(-111)-oriented monoclinic ZrO2 after surface hydroxylation (4.5 × 10¹⁴ OH/cm² in bridging sites), C atom (in C3H5O2; bonded to 3 H and C) of reacted EtCOOH (split into C3H5O2 (on Zr) and H (on O)), adsorbed at a surface density of 0.75 × 10¹⁴ per cm²
functional: r²SCAN on r²SCAN+rVV10 geometries
remark: other products may be lower
ground-state QTAIM charge of C: -0.01 e
Bader charge on core-ionised C, counting the hole's positive charge: -1.10 e
gain in QTAIM electron population of the adsorbate due to the core hole (exaggerates the charge transfer): 0.10

(111)-oriented TiN with O on every N site of the next growth layer and H attached to one of every three such O atoms, C atom (in C6H19N2Si, which has no bond to the surface; bonded to 3 H and N; C-N 1.49 Å; one of 3 alike) of reacted SiMe2(NMe2)2 (turned into C6H19N2Si (with H from the slab, with no bond to the surface)), adsorbed at a surface density of 1.08 × 10¹⁴ per cm²
functional: r²SCAN on r²SCAN+rVV10 geometries
remark: an idealized termination; other products may be lower; the hole is probably overscreened in this small cell; a charge-transfer final state, so the main line may lie higher
Bader charge on core-ionised C, counting the hole's positive charge: -0.84 e
gain in QTAIM electron population of the adsorbate due to the core hole (exaggerates the charge transfer): 0.61

gaseous methoxo(methyl)bis(methylcyclopentadienyl)zirconium (Zr(MeCp)2Me(OMe)), C atom (bonded to 3 C and Zr; one of 2 alike), isolated-molecule calculation
functional: r²SCAN on r²SCAN+rVV10 geometries
ground-state QTAIM charge of C: -0.13 e
Bader charge on core-ionised C, counting the hole's positive charge: -1.25 e

(0001) surface of β-Si3N4 with NH2 and NH coverages of 6.0 and 6.0 nm⁻², C atom (in C8H8O2Ru; bonded to O and Ru; one of 2 alike) of the adsorbed product of the step Ru(chd)(CO)3 → Ru(chd)(CO)2* + CO (chd = 1,3-cyclohexadiene), adsorbed at a surface density of 0.67 × 10¹⁴ per cm²
functional: r²SCAN on r²SCAN+rVV10 geometries
remark: the product may have lower forms
ground-state QTAIM charge of C: 0.90 e
Bader charge on core-ionised C, counting the hole's positive charge: 0.33 e
gain in QTAIM electron population of the adsorbate due to the core hole (exaggerates the charge transfer): 0.15
CLS_max − CLS_min for C 1s over like atoms (initial state): 0.07 eV

bare C54-TiSi2(001), C atom (bonded to O and Co, and to 2 Si and Ti of the surface) of intact adsorbed CoCp(CO)2, coverage 0.64 per nm²
functional: r²SCAN on r²SCAN+rVV10 geometries
remark: the thin slab distorts; the surface is metastable, as it has a lower form; at best metastable, as a reacted form is lower; a bond of the surface opens
ground-state QTAIM charge of C: -0.94 e
Bader charge on core-ionised C, counting the hole's positive charge: -1.16 e
gain in QTAIM electron population of the adsorbate due to the core hole (exaggerates the charge transfer): 0.85

bare Pt(111) surface, C atom (in C10H9Ru; bonded to 2 C and Ru, and to Pt of the surface) of the adsorbed product of the step RuCp2 → C10H9Ru* + H* (RuCp2 dissociates at a C-H bond of a ring), adsorbed at a surface density of 0.94 × 10¹⁴ per cm²
functional: r²SCAN on r²SCAN+rVV10 geometries
remark: the program warned about the relaxation's electronic state; the product may have lower forms
ground-state QTAIM charge of C: -0.09 e
Bader charge on core-ionised C, counting the hole's positive charge: -1.01 e
gain in QTAIM electron population of the adsorbate due to the core hole (exaggerates the charge transfer): 0.97

HfO2 (amorphous, 6.7 surface OH per nm²), C atom (in CHO2; bonded to H and 2 O) of reacted HCOOH (split into CHO2 (on Hf) and H (on O)), adsorbed at a surface density of 0.84 × 10¹⁴ per cm²
functional: r²SCAN on r²SCAN+rVV10 geometries
remark: one small patch, and a learned potential made the glass; other products may be lower
ground-state QTAIM charge of C: 1.68 e

H–Si(100)(2×1) with one Si–H bond per dimer atom, C atom (in C5H13AlO; bonded to H, O and 2 C) of reacted AlMe2(OiPr) (inserted into a surface Si-Si bond), adsorbed at a surface density of 0.85 × 10¹⁴ per cm²
functional: r²SCAN on r²SCAN+rVV10 geometries
remark: other products may be lower; less sure, as electrons probably drifted into a level that the hole pulls down
Bader charge on core-ionised C, counting the hole's positive charge: -0.62 e
gain in QTAIM electron population of the adsorbate due to the core hole (exaggerates the charge transfer): 0.21